First-principles data

1. SrCaPb$_2$Se$_6$ [I$\bar{4}$2m]: LDA (remark: doubtful: it includes the strain energy of another functional's geometry) ΔH$_f$ -0.81 eV per atom